Calculated properties

| formula | space group | system | functional | γ_surf [J/m^2] |
|---|---|---|---|---|
| LaAl2Si2 | P-3m1, trigonal | (01-11) slab | r2SCAN | 0.79 |